DFT results

Task: estimate the DD-PBE0 on HSE06 geometries result for Os on Ti's site in tetragonal SrTiO3 (I4/mcm) (charge -1, spin 1/2, about C4h symmetry, nucleus: Ti with 6 O at 1.85 to 2.02 Å, 3.87 Å from the atom with the most spin, mean of 2 alike) (remark: hardly checked against measurements for such a metal; some of the distortion may be the host's own).
Answer: isotropic part of the ⁴⁷Ti hyperfine tensor -0.60 MHz and axial component of the ⁴⁷Ti hyperfine tensor, (A∥ − a_iso)/2 0.17 MHz

Q: What does r2SCAN on HSE06 geometries give for a substitutional Zn impurity at the Ti site in rutile TiO2 (charge -1, spin 1/2, about Cs symmetry, nucleus: Ti with 6 O at 1.92 to 2.03 Å, 4.52 Å from the atom with the most spin, mean of 2 alike) (remark: this charge is never the stable one; in a test radical the isotropic part was over 25% off the all-electron value)?
A: The isotropic part of the ⁴⁷Ti hyperfine tensor is -0.28 MHz and the axial component of the ⁴⁷Ti hyperfine tensor, (A∥ − a_iso)/2 is -0.18 MHz.

Q: What does r2SCAN on HSE06 geometries give for S on O's site next to Ti on Hf's site in monoclinic HfO2 (P21/c) (charge +1, spin 1/2, on the O site with 3 Hf at a mean 2.08 Å, about C1 symmetry, nucleus: Ti with 6 O at 1.87 to 2.45 Å and 1 S at 2.32 Å, part of the defect, 2.32 Å from the atom with the most spin) (remark: transition-metal guests' couplings missed their lab check; this charge is never the stable one; in a test radical the isotropic part was over 25% off the all-electron value)?
A: The isotropic part of the ⁴⁷Ti hyperfine tensor is 0.36 MHz and the axial component of the ⁴⁷Ti hyperfine tensor, (A∥ − a_iso)/2 is -0.61 MHz.

Q: What does DD-PBE0 on HSE06 geometries give for the Ti–F complex (Ti_Zr–F_O) in monoclinic ZrO2 (P21/c) (charge -1, spin 1, on the O site with 3 Zr at a mean 2.09 Å, about C1 symmetry, nucleus: Ti with 6 O at 2.14 to 2.29 Å and 1 F at 2.20 Å, part of the defect and with the most spin) (remark: transition-metal guests' couplings missed their lab check; much of the isotropic part may be the PAW potential's error; the orbital term is left out, and may be large)?
A: The isotropic part of the ⁴⁷Ti hyperfine tensor is 38.8 MHz.